{"compound": "La2Bi2O4SeS", "space_group": "Pm", "method": "LDA", "E_mix (ref. LaBiO2Se and LaBiO2S, both P21/m) [meV/atom]": 3.139}